At the r2SCAN level, a neutral Al vacancy in Gd3AlO6 [Cmc21] (Al-rich) shows a defect formation energy of 11.27 eV. At the r2SCAN level, a neutral v_{Cu} center in chalcopyrite copper gallium ditelluride [I4̄2d, No. 122] (Cu-rich conditions) shows a defect formation energy of 0.17 eV. According to r2SCAN, a neutral v_{N} center in c-trihafnium tetranitride (N-rich conditions) has a defect formation energy of 3.21 eV. At the r2SCAN+U level, a neutral Va_{V} center in columbite-type zinc metavanadate (V-rich conditions) shows a defect formation energy of 10.78 eV. According to r2SCAN, a neutral v_{C} center in cubic tantalum(IV) carbide (C-rich conditions) has a defect formation energy of 0.65 eV. At the r2SCAN level, a neutral v_{O} center in Ca₆TaO₈ [Fm3̄m, No. 225] (O-rich conditions) shows a defect formation energy of 6.31 eV. At the r2SCAN level, a neutral N vacancy in Ca3AuN [Pm-3m] (N-rich) shows a defect formation energy of 2.37 eV. At the r2SCAN+U level, a neutral v_{O} center in nickel metasilicate [C2/c, No. 15] (O-rich conditions) shows a defect formation energy of 5.64 eV. At the r2SCAN level, a neutral v_{Ca} center in Ca₃Pd₄As₄ [Immm, No. 71] (Ca-rich conditions) shows a defect formation energy of 3.73 eV. At the r2SCAN level, a neutral O vacancy in BaBi2O6 [P-31m] (O-rich) shows a defect formation energy of 1.77 eV. According to r2SCAN, a neutral O vacancy in KV4O10 [Cmcm] (O-rich) has a defect formation energy of 2.39 eV. According to r2SCAN, a neutral N vacancy in UHfN2 [R-3m] (N-rich) has a defect formation energy of 4.54 eV. At the r2SCAN+rVV10 level, a neutral Cd vacancy in HgCd2Te3 [Cc] (Cd-rich) shows a defect formation energy of 2.31 eV. At the r2SCAN+rVV10 level, a neutral v_{Se} center in Cs₃GeSe₃ [C2/c, No. 15] (Se-rich conditions) shows a defect formation energy of 2.10 eV. According to r2SCAN+rVV10, a neutral v_{Cd} center in Cd₅Al₂Te₈ [I4̄m2, No. 119] (Cd-rich conditions) has a defect formation energy of 1.79 eV. At the r2SCAN level, a neutral v_{C} center in TiNb₅C₄ [C2/m, No. 12] (C-rich conditions) shows a defect formation energy of 1.66 eV. At the r2SCAN+rVV10 level, a neutral v_{O} center in scheelite-type sodium rhenate(VII) (O-rich conditions) shows a defect formation energy of 4.42 eV. According to r2SCAN, a neutral v_{Se} center in beta-gallium sesquiselenide [Cc, No. 9] (Se-rich conditions) has a defect formation energy of 1.69 eV. At the r2SCAN+U level, a neutral v_{Ni} center in Ni₂Te₃O₈ [C2/c, No. 15] (Ni-rich conditions) shows a defect formation energy of 5.10 eV. At the r2SCAN level, a neutral v_{Al} center in CoAl₃ [C2/m, No. 12] (Al-rich conditions) shows a defect formation energy of 1.86 eV. According to r2SCAN, a neutral v_{O} center in Y₂IrO₆ [P2₁2₁2₁, No. 19] (O-rich conditions) has a defect formation energy of 2.40 eV. According to r2SCAN, a neutral Mo vacancy in α-MnMoO4 [C2/m] (Mo-rich) has a defect formation energy of 9.54 eV. According to r2SCAN, a neutral v_{Cu} center in Ca₂CuAg [Amm2, No. 38] (Cu-rich conditions) has a defect formation energy of 0.31 eV. At the r2SCAN level, a neutral v_{Mo} center in scandium(III) molybdate [Pbcn, No. 60] (Mo-rich conditions) shows a defect formation energy of 12.18 eV.